First-principles data

HSE06 gives a Sn_Si center in Pd4Si in Fdd2 (1 in 6) (remark: doubtful: the cell isn't fully relaxed) a substitution energy E_sub of 0.7 eV.